Compound	Space group	Case	Method	Result
tetragonal Hg3BeSe4	I-42m	-	r2SCAN+rVV10	Hg root mean square displacement (1D RMSD) at 0 K 0.048 angstrom; Be root mean square displacement (1D RMSD) at 0 K 0.072 angstrom; Se root mean square displacement (1D RMSD) at 0 K 0.045 angstrom
tetragonal LaPtAgAl2	P4/nmm	-	PBEsol+SOC	λ 0.51; Σλ_ν/λ for the three lowest phonon branches (ν = 1–3) 31 %; superconducting critical temperature Tc 0.86 K; Tc^aniso 0.86 K; Tc^McMillan 1.0 K; superconducting transition temperature from the Allen–Dynes formula 1.0 K
ThNCl	P4/nmm	at 600 K	r2SCAN	lattice thermal conductivity 3.9 W/(m K); lattice thermal conductivity κl in the absence of isotopic disorder 4.0 W/(m K); lattice thermal conductivity at a grain size of 100 nm 3.4 W/(m K); thermal diffusivity of the lattice 1.9 mm²/s; constant-volume heat capacity 2.03 MJ/(m³ K); specific-heat-weighted anharmonic phonon linewidth in percent of frequency 3.7
Ba2MgS3	Pnma	-	r2SCAN+rVV10	Ba root mean square displacement (1D RMSD) at 0 K 0.039 angstrom; Mg root mean square displacement (1D RMSD) at 0 K 0.056 angstrom; S root mean square displacement (1D RMSD) at 0 K 0.055 angstrom